First-principles data

crystal	symmetry	functional	density of electronic states g(E) within roughly 0.2 eV on either side of the Fermi level [states/eV per atom]	G_Hill [GPa]	aggregate Young's modulus Y (VRH) [GPa]	C11 [GPa]	C12 [GPa]	C13 [GPa]
Ge₃C	R-3m, No. 166	GFN1-xTB (tight binding)	0.091	31.31	84.78	128.9	91.94	59.26